DFT results

Calculations on InHf<sub>3</sub>N<sub>2</sub> (P6<sub>3</sub>/mmc) with r2SCAN meta-GGA yield a cell volume per atom of 14.9 Å³ per atom.
With RPBE, we obtain for the (010) ScTa<sub>5</sub>C<sub>5</sub> surface (C2/m) a RPBE-calculated oxygen adsorption energy ΔE_O* of -1.238 eV.
Calculations on Zr<sub>36</sub>B<sub>18</sub>PN<sub>18</sub> (Pm) (nonmagnetic calculation) with r2SCAN meta-GGA yield a density ρ of 6.63 g cm⁻³, a cohesion energy of 6.90 eV/atom and an electronic DOS g(E<sub>F</sub>) of 0.309 per eV per atom.
Calculations on Y<sub>5</sub>MgAl<sub>3</sub> (P6<sub>3</sub>/mcm) with r2SCAN meta-GGA yield a density ρ of 3.94 g cm⁻³, an energy relative to competing phases of 29 meV atom⁻¹, a cohesion energy of 4.01 eV/atom and an electronic DOS g(E<sub>F</sub>) of 0.80 per eV per atom.
With r2SCAN+U, we obtain for Sr<sub>7</sub>Ca<sub>2</sub>Mn<sub>3</sub>V<sub>2</sub>O<sub>20</sub> (C2/m) a maximum magnetic moment on an individual atom of 2.54 Bohr magnetons, a saturation magnetization of 0.00 T and an energy by which FM order is favored over the best competing order of -25 meV per magnetic atom.
With scattering in proportion to the density of states in r2SCAN with spin-orbit coupling, we obtain for Sr<sub>5</sub>Pb<sub>3</sub> (I4/mcm) (temperature: 300) an undoped Seebeck coefficient at 300 K (scattering rate proportional to the DOS) of -93 uV/K.
With HSE06 hybrid DFT, we obtain for Al<sub>2</sub>Se<sub>2</sub>S (Imm2) a calculated band gap of 3.26 eV.
Calculations on the (102) CuHg<sub>2</sub>AlSe<sub>4</sub> surface (I-4) with r2SCAN meta-GGA yield a surface energy of 0.34 J m-2.
With r2SCAN meta-GGA, we obtain for ScPd<sub>2</sub> (Fddd) an enthalpy of formation of -0.86 eV/atom.
Calculations on the (001) Ag<sub>2</sub>CdSiTe<sub>4</sub> surface (I-42m) (same facet, different termination) with r2SCAN+rVV10 (remark: may be polar) yield a surface energy of 0.85 J m-2.
Calculations on LaSb<sub>3</sub>Se<sub>6</sub> (P2<sub>1</sub>/m) with HSE06 hybrid DFT yield a cell volume per atom of 30.1 Å³ per atom.
With r2SCAN meta-GGA, we obtain for CaV<sub>3</sub>O<sub>6</sub> (Immm) a maximum magnetic moment on an individual atom of 1.00 Bohr magnetons, a saturation magnetization of 0.22 T and an energy by which FM order is favored over the best competing order of 14 meV per magnetic atom.
Calculations on AlSiCN (Pmn2<sub>1</sub>) with HSE06 hybrid DFT yield a cell volume per atom of 10.3 Å³ per atom.
Calculations on LaGaTe<sub>2</sub> (Cmcm) with r2SCAN meta-GGA yield a calculated band gap of 0.00 eV.
Calculations on MgBe2Te3 (Cc) with r2SCAN meta-GGA yield a cell volume per atom of 26.0 Å³ per atom.
With r2SCANh, we obtain for Cs<sub>2</sub>CdTe<sub>2</sub> (Ibam) a calculated E<sub>g</sub> (direct) of 2.96 eV, a density ρ of 4.55 g cm⁻³ and an energy relative to competing phases of -46 meV atom⁻¹.
With r2SCAN meta-GGA, we obtain for the (010) Y<sub>3</sub>Ge<sub>4</sub> surface (Cmcm) a surface energy of 0.93 J m-2.
Calculations on NaEu<sub>2</sub>Zn (P4/mmm) with r2SCAN+rVV10 yield a density ρ of 5.01 g cm⁻³, an energy relative to competing phases of 41 meV atom⁻¹, a cohesion energy of 2.01 eV/atom and an electronic DOS g(E<sub>F</sub>) of 0.73 per eV per atom.
Calculations on Gd5Ru2O12 (C2/m) with r2SCAN meta-GGA yield a cell volume per atom of 13.6 Å³ per atom.
With r2SCAN meta-GGA, we obtain for the (0001) Y<sub>4</sub>SeS<sub>2</sub> surface (R-3m) a work function φ of 3.48 eV.
Calculations on SrNb8O14 (Pbam) with r2SCAN, quasi-harmonic to first order yield a r2SCAN-calculated average linear thermal expansivity at T = 300 K of 6.5 ppm/°C, an average linear thermal expansion coefficient from 300 to 1000 K calculated with r2SCAN of 7.6 ppm/°C, a Grüneisen γ (300 K, r²SCAN) of 1.35 and a r2SCAN thermal pressure coefficient at 300 K of 3.53 MPa/K.
Calculations on Rh18Zn10GeB8 (P4/mbm) with r2SCAN meta-GGA yield a modulus of rigidity of 86 GPa and an elastic modulus (E) of 228 GPa.
With G0W0 with spin-orbit coupling, we obtain for TlBiO<sub>3</sub> (R3c) a calculated band gap of 2.44 eV.
Calculations on Mg32Nb15SbO72 (P3) with r2SCAN meta-GGA yield a magnetic moment of 0.00 μB/atom.
With the study of a defect (r2SCAN, against HSE06's band edges), we obtain for interstitial Se in Bi7Ta3O18 (P1) an E<sub>f</sub>(defect) at E<sub>F</sub> = (E<sub>V</sub> + E<sub>C</sub>)/2 for the most favorable chemical potentials of 2.70 eV and a formation energy of the interstitial with the Fermi level at midgap, referenced to the pure element of 2.48 eV.
Calculations on N-melilite (Y<sub>2</sub>Si<sub>3</sub>O<sub>3</sub>N<sub>4</sub>) with HSE06 hybrid DFT yield a magnetic moment of 0.00 μB/atom.
Calculations on the (101) surface of AgCd2GaS4 (I-42m) with r2SCAN+rVV10 yield a surface energy of 0.62 J m-2.
With r2SCAN+rVV10, we obtain for CaPrCrO<sub>4</sub> (Cmc2<sub>1</sub>) a density ρ of 5.66 g cm⁻³ and an energy relative to competing phases of 43 meV atom⁻¹.
With r2SCAN meta-GGA, we obtain for Sc<sub>5</sub>Ge<sub>3</sub> (P6<sub>3</sub>/mcm) an enthalpy of formation of -0.92 eV/atom.
With r2SCAN+rVV10, we obtain for AgIn<sub>4</sub>AlSe<sub>8</sub> (P2) a density ρ of 5.29 g cm⁻³, an energy relative to competing phases of 10 meV atom⁻¹ and a cohesion energy of 3.46 eV/atom.
With r2SCAN meta-GGA, we obtain for Hf<sub>2</sub>Fe<sub>3</sub>Cu (P6<sub>3</sub>/mmc) a cell volume per atom of 14.4 Å³ per atom.
With r2SCAN+U, we obtain for Sr<sub>7</sub>Cu<sub>16</sub>CoO<sub>24</sub> (P1) a bulk modulus of 97 GPa.